Simulation summary

r2SCAN meta-GGA run on glaserite-type V2ScK3O8 finished: shortest V–O distance = 1.64 angstrom, shortest Sc–O distance = 2.11 angstrom, shortest K–O distance = 2.56 angstrom
r2SCAN meta-GGA run on gamma-ZrH in #131 finished: shortest Zr–H distance = 2.04 angstrom
r2SCAN meta-GGA run on PtS2 in #227 finished: shortest Pt–S distance = 2.39 angstrom
r2SCAN meta-GGA run on ZrCu2Sr2S5 in #12 finished: shortest Cu–S distance = 2.30 angstrom, shortest Zr–S distance = 2.58 angstrom, shortest Sr–S distance = 2.93 angstrom
r2SCAN+rVV10 run on TmAgTe2 in P-421m finished: shortest Ag–Te distance = 2.86 angstrom, shortest Tm–Te distance = 2.99 angstrom
r2SCAN meta-GGA run on AgMgInF6 in P42nm finished: shortest Mg–F distance = 1.99 angstrom, shortest In–F distance = 2.08 angstrom, shortest Ag–F distance = 2.34 angstrom
r2SCAN+rVV10 run on hexagonal Ge2Sb2Te5 finished: shortest Ge–Te distance = 2.96 angstrom, shortest Sb–Te distance = 2.99 angstrom
r2SCAN meta-GGA run on huntite-type YGa3B4O12 finished: shortest B–O distance = 1.37 angstrom, shortest Ga–O distance = 1.93 angstrom, shortest Y–O distance = 2.33 angstrom
r2SCAN meta-GGA run on V3TiN4 in #221 finished: shortest Ti–N distance = 2.09 angstrom, shortest V–N distance = 2.09 angstrom
r2SCAN meta-GGA run on SnTi3O8 in #3 finished: shortest Ti–O distance = 1.85 angstrom, shortest Sn–O distance = 2.02 angstrom
r2SCAN meta-GGA run on BeHgSe2 in #33 finished: shortest Be–Se distance = 2.23 angstrom, shortest Hg–Se distance = 2.66 angstrom
r2SCAN+rVV10 run on Cd4BeSe5 in I-4 finished: shortest Be–Se distance = 2.25 angstrom, shortest Cd–Se distance = 2.63 angstrom
r2SCAN+U run on monoclinic Li2FeS2O8 finished: shortest S–O distance = 1.46 angstrom, shortest Li–O distance = 1.91 angstrom, shortest Fe–O distance = 2.11 angstrom
r2SCAN meta-GGA run on trigonal Cr2NaK3O8 finished: shortest Cr–O distance = 1.62 angstrom, shortest Na–O distance = 2.34 angstrom, shortest K–O distance = 2.59 angstrom
r2SCAN+rVV10 run on 6R-TaS2 in R3m finished: shortest Ta–S distance = 2.46 angstrom
r2SCAN meta-GGA run on Ir2Ba3O9 in #167 finished: shortest Ir–O distance = 1.86 angstrom, shortest Ba–O distance = 2.87 angstrom
r2SCAN+U+rVV10 run on FeI2 in #12 finished: shortest Fe–I distance = 2.81 angstrom
r2SCAN+rVV10 run on AgGdSe2 in #109 finished: shortest Gd–Se distance = 2.85 angstrom, shortest Ag–Se distance = 2.86 angstrom
r2SCAN meta-GGA run on Nb3NiSe6 in #182 finished: shortest Ni–Se distance = 2.52 angstrom, shortest Nb–Se distance = 2.60 angstrom
r2SCAN meta-GGA run on cobaltite (CoAsS) finished: shortest Co–S distance = 2.28 angstrom, shortest As–S distance = 2.29 angstrom
r2SCAN meta-GGA run on TaTiN in #156 finished: shortest Ti–N distance = 2.10 angstrom, shortest Ta–N distance = 2.17 angstrom
r2SCAN meta-GGA run on ThNa2F6 in #150 finished: shortest Th–F distance = 2.27 angstrom, shortest Na–F distance = 2.28 angstrom
r2SCAN+rVV10 run on AlBa3S4Cl in #62 finished: shortest Al–S distance = 2.21 angstrom, shortest Ba–S distance = 3.04 angstrom, shortest Ba–Cl distance = 3.15 angstrom
r2SCAN+rVV10 run on Rb2Sc2InTe6 in C2/m finished: shortest Sc–Te distance = 2.91 angstrom, shortest In–Te distance = 2.98 angstrom, shortest Rb–Te distance = 3.61 angstrom